HfZrSnSe6 (Cm), sheet, 2 layers
functional: LDA
electron affinity: 5.70 eV